Simulation summary

Q: What does DD-r2SCANH give for BaFe$_2$P$_4$O$_{14}$ [C2/c] (remark: not the ground state)?
A: The largest local magnetic moment (spin contribution) is 4.327 μB.